- zero-bias junction of w-ZnO(0001) with N-terminated ZrN(111) on both sides, single-domain film of 8 cation layers, sharp interfaces, rocksalt ZrN electrodes strained to the film lattice: PBEsol on r2SCAN+rVV10 geometries (remark: the same calculation in r2SCAN+rVV10 missed its lab check; carriers spilled into the film in r2SCAN+rVV10, so barriers and fields reflect a pinned band edge, not the interface; includes any change in the interface's bonding) change in electron Schottky barrier height on polarization reversal (P away from minus toward the electrode) 1.17 eV
- a shorted capacitor of wurtzite Al0.67Sc0.33N (0001) between Mo(110) electrodes, 8 cation planes thick, ordered alloy with zigzag chains of the rarer cation, bcc Mo strained to fit the film, single domain, with Y in place of all the outermost cations at its top interface, at the top electrode: spin-polarized r2SCAN+rVV10 on geometries relaxed without spin (remark: the same calculation in r2SCAN+rVV10 missed its lab check; an interface reacted; carriers spilled into the film in r2SCAN+rVV10, so barriers and fields reflect a pinned band edge, not the interface; includes any change in the interface's bonding) change in electron Schottky barrier height on polarization reversal (P away from minus toward the electrode) -2.15 eV
- ferroelectric o-phase (Pca21) HfO₂ (001) layer between two grounded Ti-terminated TiN (111) contacts, 8 cation planes thick, rock-salt TiN strained to fit the film, abrupt single-domain model, polarization counted from cubic fluorite, with 1/2 O added and 1/2 H added for each outermost cation at its top interface, at the bottom electrode: PBEsol on r2SCAN+rVV10 geometries (remark: the same calculation in r2SCAN+rVV10 missed its lab check; includes any change in the interface's bonding) change in electron Schottky barrier height on polarization reversal (P away from minus toward the electrode) -0.17 eV
- ferroelectric orthorhombic (Pca2_1) Hf₀.₅Zr₀.₅O₂(111) sandwiched between short-circuited Pt(111) electrodes, 6 cation planes thick, ordered alloy, fcc Pt strained to fit the film, abrupt single-domain model, polarization counted from cubic fluorite, with 1 O removed for each outermost cation at its top interface, at the bottom electrode: PBEsol with a finer k-mesh on r2SCAN+rVV10 geometries (remark: the same calculation in r2SCAN+rVV10 missed its lab check; an electrode reconstructed; includes any change in the interface's bonding) change in electron Schottky barrier height on polarization reversal (P away from minus toward the electrode) -0.17 eV
- ferroelectric o-phase (Pca21) HfO₂ (001) layer between two grounded N-terminated WN (0001) contacts, 8 cation layers thick, NiAs-type WN strained to match the film, abrupt interfaces, single domain, polarization referenced to cubic fluorite: RPBE on r2SCAN+rVV10 geometries (remark: the same calculation in r2SCAN+rVV10 missed its lab check; the electrode is strained by up to 6.7%; an electrode reconstructed; includes any change in the interface's bonding) change in electron Schottky barrier height on polarization reversal (P away from minus toward the electrode) -3.02 eV
- short-circuited Ta(110)/Hf₀.₅Zr₀.₅O₂(001)/Ta(110) capacitor with a polar Pca2_1 film, monodomain ferroelectric 8 cation layers thick, bcc Ta strained to be commensurate with it, ordered cation sublattice, sharp interfaces, zero of polarization at cubic fluorite: PBEsol on r2SCAN+rVV10 geometries (remark: the same calculation in r2SCAN+rVV10 missed its lab check; includes any change in the interface's bonding) change in electron Schottky barrier height on polarization reversal (P away from minus toward the electrode) -0.53 eV
- a shorted capacitor of polar (Pca21) Hf0.5Zr0.5O2 (001) between Ti-ended TiN(111) electrodes, 8 cation planes thick, ordered alloy, rock-salt TiN strained to fit the film, single domain, polarization counted from cubic fluorite, with Sn in place of all the outermost cations at its top interface, at the bottom electrode: RPBE on r2SCAN+rVV10 geometries (remark: the same calculation in r2SCAN+rVV10 missed its lab check; an interface reacted; includes any change in the interface's bonding) change in electron Schottky barrier height on polarization reversal (P away from minus toward the electrode) 0.34 eV
- short-circuited W(110)/Hf₀.₅Zr₀.₅O₂(001)/W(110) capacitor with a polar Pca2_1 film, 8 cation planes thick, ordered alloy, bcc W strained to fit the film, single domain, polarization counted from cubic fluorite, with Ge in place of all the outermost cations at its top interface, at the bottom electrode: PBEsol on r2SCAN+rVV10 geometries (remark: the same calculation in r2SCAN+rVV10 missed its lab check; an interface reacted; includes any change in the interface's bonding) change in electron Schottky barrier height on polarization reversal (P away from minus toward the electrode) -0.52 eV
- a shorted capacitor of wurtzite Al0.67Sc0.33N (0001) between W(110) electrodes, 8 cation planes thick, ordered alloy with zigzag chains of the rarer cation, bcc W strained to fit the film, abrupt single-domain model, with 1/3 N removed for each outermost cation at its top interface, at the bottom electrode: TASK on r2SCAN+rVV10 geometries (remark: the same calculation in r2SCAN+rVV10 missed its lab check; includes any change in the interface's bonding) change in electron Schottky barrier height on polarization reversal (P away from minus toward the electrode) -0.53 eV
- short-circuited Ru(0001)/Hf₀.₅Zr₀.₅O₂(111)/Ru(0001) capacitor with a polar Pca2_1 film, 6 cation planes thick, ordered alloy, hcp Ru strained to fit the film, abrupt single-domain model, polarization counted from cubic fluorite, with Zr in place of all the outermost cations at its top interface, at the top electrode: TASK on r2SCAN+rVV10 geometries (remark: the same calculation in r2SCAN+rVV10 missed its lab check; includes any change in the interface's bonding) change in electron Schottky barrier height on polarization reversal (P away from minus toward the electrode) -0.29 eV
- SrVO₃(001)/wz-GaN(0001)/SrVO₃(001) heterostructure in short circuit with SrO electrode termination at both interfaces, monodomain film of 8 cation layers, SrVO₃ in the cubic perovskite structure strained to match it, abrupt interfaces: RPBE on r2SCAN+rVV10 geometries (remark: the same calculation in r2SCAN+rVV10 missed its lab check; an electrode reconstructed; sensitive to spin; carriers spilled into the film in r2SCAN+rVV10, so barriers and fields reflect a pinned band edge, not the interface; includes any change in the interface's bonding) change in electron Schottky barrier height on polarization reversal (P away from minus toward the electrode) 2.79 eV
- short-circuited Ru(0001)/HfO₂(111)/Ru(0001) capacitor with a polar Pca2_1 film, 6 cation planes thick, hcp Ru strained to fit the film, abrupt single-domain model, polarization counted from cubic fluorite, with 1/2 O added and 1/2 H added for each outermost cation at its top interface, at the bottom electrode: PBEsol with a finer k-mesh on r2SCAN+rVV10 geometries (remark: the same calculation in r2SCAN+rVV10 missed its lab check; includes any change in the interface's bonding) change in electron Schottky barrier height on polarization reversal (P away from minus toward the electrode) -0.16 eV
- short-circuited Mo(110)/Hf₀.₅Zr₀.₅O₂(001)/Mo(110) capacitor with a polar Pca2_1 film, 8 cation planes thick, ordered alloy, bcc Mo strained to fit the film, abrupt single-domain model, polarization counted from cubic fluorite, with 1/6 O added for each outermost cation at its top interface, at the top electrode: r2SCAN+rVV10 (remark: this method missed its lab check; includes any change in the interface's bonding) change in electron Schottky barrier height on polarization reversal (P away from minus toward the electrode) -0.22 eV, effective charge-screening length l_eff -0.018 angstrom
- short-circuited Fe/PbTiO₃/Fe heterostructure (tetragonal P4mm film, all layers (001)-oriented), 17 cation layers, TiO₂-terminated, bcc Fe strained to match the film, abrupt interfaces, single domain: PBEsol on r2SCAN+rVV10 geometries (remark: the same calculation in r2SCAN+rVV10 missed its lab check; carriers spilled into the film in r2SCAN+rVV10, so barriers and fields reflect a pinned band edge, not the interface; electrons in the film probably pin an interface's barrier; includes any change in the interface's bonding) change in electron Schottky barrier height on polarization reversal (P away from minus toward the electrode) 0.48 eV
- short-circuited Al/PbZr₀.₅Ti₀.₅O₃/Al heterostructure (tetragonal P4mm film, all layers (001)-oriented), 16 cation planes thick, ending in (Zr,Ti)O2 below and PbO above, ordered alloy, fcc Al strained to fit the film, abrupt single-domain model, at the bottom electrode: TASK on r2SCAN+rVV10 geometries (remark: the same calculation in r2SCAN+rVV10 missed its lab check; an electrode reconstructed; carriers spilled into the film in r2SCAN+rVV10, so barriers and fields reflect a pinned band edge, not the interface; includes any change in the interface's bonding) change in electron Schottky barrier height on polarization reversal (P away from minus toward the electrode) -1.08 eV
- ferroelectric o-phase (Pca21) Hf₀.₅Zr₀.₅O₂ (001) layer between two grounded O-terminated RuO₂ (100) contacts, 8 cation planes thick, ordered alloy, rutile RuO2 strained to fit the film, abrupt single-domain model, polarization counted from cubic fluorite, with 1/2 O added for each outermost cation at its top interface, at the top electrode: TASK on r2SCAN+rVV10 geometries (remark: the same calculation in r2SCAN+rVV10 missed its lab check; sensitive to spin; includes any change in the interface's bonding) change in electron Schottky barrier height on polarization reversal (P away from minus toward the electrode) 0.02 eV
- ferroelectric o-phase (Pca21) HfO₂ (001) layer between two grounded N-terminated ZrN (111) contacts, d = 8 cation planes, B1-phase ZrN strained to be commensurate with the film, one domain, abrupt junctions, P referred to the cubic fluorite parent phase: PBEsol with a finer k-mesh on r2SCAN+rVV10 geometries (remark: the same calculation in r2SCAN+rVV10 missed its lab check; the electrode is strained by up to 6.9%; an electrode reconstructed; includes any change in the interface's bonding) change in electron Schottky barrier height on polarization reversal (P away from minus toward the electrode) -1.45 eV
- shorted capacitor of polar (Pca21) Hf0.5Zr0.5O2 (001) on Ti-ended TiN(111) and under Al(111), 8 cation planes thick, ordered alloy, rock-salt TiN and fcc Al strained to fit the film, abrupt single-domain model, polarization counted from cubic fluorite, at the bottom electrode: RPBE on r2SCAN+rVV10 geometries (remark: the same calculation in r2SCAN+rVV10 missed its lab check; the top electrode is strained by up to 6.9%; an electrode reconstructed; includes any change in the interface's bonding) change in electron Schottky barrier height on polarization reversal (P away from minus toward the electrode) 0.61 eV
- short-circuited Mo(110)/HfO₂(001)/Mo(110) capacitor with a polar Pca2_1 film, 8 cation planes thick, bcc Mo strained to fit the film, abrupt single-domain model, polarization counted from cubic fluorite, with 1/2 H added for each outermost cation at its top interface, at the bottom electrode: LDA on r2SCAN+rVV10 geometries (remark: the same calculation in r2SCAN+rVV10 missed its lab check; includes any change in the interface's bonding) change in electron Schottky barrier height on polarization reversal (P away from minus toward the electrode) -0.43 eV
- short-circuited Au(111)/Hf₀.₅Zr₀.₅O₂(001)/Au(111) capacitor with a polar Pca2_1 film, film thickness 8 cation planes, chemically ordered alloy, face-centered cubic gold strained in-plane to match the film, atomically sharp interfaces, single-domain state, P measured from cubic fluorite: PBEsol on r2SCAN+rVV10 geometries (remark: the same calculation in r2SCAN+rVV10 missed its lab check; an electrode reconstructed; includes any change in the interface's bonding) change in electron Schottky barrier height on polarization reversal (P away from minus toward the electrode) -0.10 eV
- Cr(001)/w-AlN(0001)/Cr(001) capacitor in short circuit, thickness 8 cation planes, bcc-Cr strained in plane to the ferroelectric, atomically sharp interfaces, monodomain: RPBE on r2SCAN+rVV10 geometries (remark: the same calculation in r2SCAN+rVV10 missed its lab check; sensitive to spin; includes any change in the interface's bonding) change in electron Schottky barrier height on polarization reversal (P away from minus toward the electrode) -0.03 eV
- a shorted capacitor of polar (Pca21) Hf0.5Zr0.5O2 (001) between RuAl(110) electrodes, 8 cation planes thick, ordered alloy, CsCl-type RuAl strained to fit the film, abrupt single-domain model, polarization counted from cubic fluorite, with 1/2 O added for each outermost cation at its top interface, at the top electrode: PBEsol with a finer k-mesh on r2SCAN+rVV10 geometries (remark: the same calculation in r2SCAN+rVV10 missed its lab check; includes any change in the interface's bonding) change in electron Schottky barrier height on polarization reversal (P away from minus toward the electrode) -0.05 eV